Formula, Case, Method, Remark, Initial-state O 1s core-level binding energy shift relative to the O average in the defect-free film [eV], "ΔEB(O 1s, initial state) with respect to the same site in the defect-free cell [eV]"
non-crystalline Ga-Zn oxide of metal composition Ga:Zn = 1:1, "O atom (bonded to 1 Ga and 2 Zn; 3.12 Å from the defect) at an O vacancy (charge 0; the missing O was bonded to 3 Ga; nearest metals Ga at 1.5 Å, Ga at 1.9 Å, Ga at 2.1 Å, Zn at 3.2 Å and Zn at 3.6 Å)", r2SCAN, not checked against measurements; a learned potential made the glass; includes a lasting rearrangement of the glass; with the core hole its sign may differ, -0.35, -0.16
non-crystalline In-Ga oxide of metal composition In:Ga = 2:1, "O atom (bonded to 2 In and 1 Ga; 2.79 Å from the defect) at an O vacancy (charge 0; the missing O was bonded to 4 In; nearest metals In at 1.7 Å, In at 1.9 Å, In at 2.3 Å, In at 2.4 Å and Ga at 3.5 Å)", r2SCAN, not checked against measurements; a learned potential made the glass; it may ionize in a larger cell; with the core hole its sign may differ, -0.31, 0.05